With B2GP-PLYP-D3(BJ)//ωB97X-D3(BJ), we obtain for gaseous CHFBrI (name: bromofluoroiodomethane) (remark: not checked against measurements) an adiabatic ionization energy (the cation is rearranged) of 9.63 eV, a vertical electron affinity of 0.05 eV, an adiabatic electron affinity (the anion is in loosely held pieces) of 1.30 eV and an anion vertical detachment energy (the anion is in loosely held pieces) of 3.37 eV.
With r2SCAN on r2SCAN+rVV10 geometries, we obtain for the reaction Si-CH3 + NH3 → Si-NH2 + CH4 of one molecule with one Si-CH3 bond in porous carbon-doped oxide (SiCOH) with a methyl-to-silicon ratio of 2:3 (Si27C18O45H54 supercell) (at one 1.84 Å bond picked for a low transition state, with the attacked Si bonded to 3 O and 1 C, and the leaving C to 3 H and 1 Si at angles of 109°, 112° and 112° to the bond) (remark: the same calculation in r2SCAN+rVV10 missed its lab check on reaction energies; the glass is a bond-switching model) a reaction energy (from the free gas and the empty glass, with the by-product removed to the gas, negative if favourable) of -0.73 eV.
Calculations on aqueous H3SiO4⁻ (singlet, protonated at O ×3; ligand, in any protonation state: silicate) with B3LYP-D4/C-PCM with no outer waters yield a O-H bond length of the most positive H of 0.968 Å and a zero-point energy of 118.1 kJ/mol.
With r2SCAN+rVV10, we obtain for the reaction C6H6N* + H2 → aniline + H* at a full inhibitor layer of aniline (bound by aniline + OH* → C6H6N* + H2O; 4.5 per nm²) on amorphous Al2O3 with 7.2 OH/nm² (1.11 nm² cell) (remark: one patch of a glass that a learned potential made; the slab has a lower form) a length of the new H-Al bond in the product of 1.68 Å.
With HSE06 + transition-state theory with a kT/h prefactor, we obtain for a Si dangling bond (backed by three Si, a centre of the Pb family) near the interface of HfO2/SiO2 bilayer on Si(110) (0.7 Å into the Si from interface 1, the upper (110) face of Si against SiO2, total charge 0, reaction: Si• + H2 → Si-H + H) (remark: one path at one site in one model; an end point may not be fully relaxed; this method missed its lab check) a log10 of the zero-point-corrected forward rate per second (at 125 °C) of 1.5 and a log10 of the zero-point-corrected forward rate per second (at 400 °C) of 6.4.
With r²SCAN, we obtain for F_i diffusion in W (Im-3m) (at the highest saddle for diffusion in three dimensions, F next to 5 W) (remark: rough, from a coarse k-mesh) a relaxation volume of 11.0 Å³.
Calculations on the point defect Zr_In in bixbyite In2O3 (C2-symmetric In site, charge +1, no free-carrier scattering, 1e20 defects/cm³) with HSE06 (partly with r2SCAN force constants) + T-matrix and Boltzmann transport (remark: the same calculation in r2SCAN missed its lab check on dopants that give free carriers; the defect's scattering is probably a little low) yield a reduction of the lattice thermal conductivity at 300 K of 2.2 % and an added thermal resistivity at 300 K of 1.8 m K/kW.
With r2SCAN + T-matrix and Boltzmann transport, we obtain for the point defect N_C in 3C-CSi (charge +1, no free-carrier scattering, 1e20 defects/cm³) (remark: this method missed its lab check on dopants that give free carriers; the defect's scattering is probably a little low; the change in the bonds probably reaches beyond the atoms calculated) a lattice thermal conductivity at 200 K of 897 W/(m K), a lattice thermal conductivity at 400 K of 329 W/(m K) and a lattice thermal conductivity at 600 K of 201 W/(m K).
Calculations on the CTB on (111) in AsGa (F-43m) (a rotation twin) with r²SCAN yield an expansion normal to the fault of 0.015 Å and a step in an electron's potential energy across the fault (going towards the cation face) of -0.001 eV.
With LAK on r2SCAN geometries, we obtain for an H atom (neighbours Zn at 1.59 Å (which has 3 O), Zn at 1.70 Å (3 O); nearest O at 2.48 and 2.75 Å) at an O vacancy holding one H (charge 0; as H on metal; the missing O was bonded to 3 In and 1 Zn; nearest metals Zn at 1.9 Å, In at 2.5 Å, Zn at 2.6 Å, In at 2.6 Å and In at 2.8 Å) in amorphous In-Ga-Zn oxide (In:Ga:Zn = 5:1:6) (remark: not checked against measurements; a learned potential made the glass; the structure isn't a minimum in HSE06; it may ionize in a larger cell; this form is never the stable one in HSE06) an isotropic ¹H hyperfine coupling of 10 MHz, a principal ¹H hyperfine value (smallest in size) of 9.1 MHz, a principal ¹H hyperfine value (middle in size) of 9.5 MHz and a principal ¹H hyperfine value (largest in size) of 11.4 MHz.
With r2SCAN with HSE06 band edges, we obtain for the point defect As_Al in B3 AlP (with the pure elements as reservoirs) (remark: not checked against measurements) a formation energy with Fermi level in mid gap of 2.85 eV and a most stable charge with Fermi level in mid gap of 1 e.
Calculations on zinc blende GaN with B on 12.5% of the cation sites (stress-free, one quasi-random Ga42B6N48 cell) with LDA (remark: not checked against measurements) yield an energy relative to the wurtzite phase of -2.3 meV per formula unit.